With DFT (r2SCAN), we obtain for Hf2 N4 Ta1 Zr1 [P2/m] a plasma energy ħω_p of 7.71 eV, a √⟨v_F²⟩ of 8.78 ×10⁵ m/s, a ρ0λ product of 7.56 ×10⁻¹⁶ Ω m², a smallest principal plasma frequency of 6.72 eV, an ωp,max of 8.46 eV and a resistivity × MFP along the best axis of 6.47 ×10⁻¹⁶ Ω m².
Calculations on Au3 Zn1 Zr1 [C2/m] with DFT (r2SCAN) yield a plasma energy ħω_p of 3.93 eV, a √⟨v_F²⟩ of 6.50 ×10⁵ m/s, a ρ0λ product of 22.4 ×10⁻¹⁶ Ω m², a smallest principal plasma frequency of 2.73 eV, an ωp,max of 4.69 eV and a resistivity × MFP along the best axis of 17.1 ×10⁻¹⁶ Ω m².